Computed values

formula	system	theory	remark	result
free pair of neutral hydrogen and strontium atoms	lowest electronic state found	scalar-relativistic r2SCAN	-	highest occupied orbital energy (0.25 Å apart) -3.78 eV; highest occupied orbital energy (0.3 Å apart) -3.76 eV; highest occupied orbital energy (0.35 Å apart) -3.76 eV; highest occupied orbital energy (0.4 Å apart) -3.75 eV; highest occupied orbital energy (0.45 Å apart) -3.71 eV; highest occupied orbital energy (0.5 Å apart) -3.68 eV
clean Si(001)-2×1 with +1.5% in-plane biaxial strain	reaction SiH2Cl2(g) → SiH2Cl* + Cl* (dissociative adsorption; the two halves go to the two atoms of one dimer) at whichever two nearby dimer atoms give the lowest path (bare Si and bare Si), 2.44 nm² cell	rev-vdW-DF2//r2SCAN+rVV10	not checked against measurements	adsorption energy before reaction (negative if bound) -0.42 eV; reaction energy (from the separated reactants to the product) -2.23 eV
180° domain wall on the (010) plane of Pca2_1 HfO$_{2}$	with the tetragonal pattern reversed and the polar layers shifted by half a cell, at +2% biaxial strain across the polar axis	HSE06 on r2SCAN+rVV10 geometries	not checked against measurements; the path didn't fully converge	barrier for the whole wall to move one step (with oxygen staying in its cation tetrahedron) 250.8 mJ/m²
D022 Al$_{3}$Hf	r2SCAN structure	r2SCAN + Boltzmann transport with a constant mean free path	this method missed its lab check; a component's sign depends on the scattering that is assumed	ordinary weak-field Hall coefficient at 295 K (negative if electron-like) (field along a) 2.25 ×10⁻¹⁰ m³/C; ordinary weak-field Hall coefficient at 295 K (negative if electron-like) (field along c) 2.66 ×10⁻¹⁰ m³/C; ordinary weak-field Hall coefficient at 295 K (negative if electron-like) (averaged over directions) 2.39 ×10⁻¹⁰ m³/C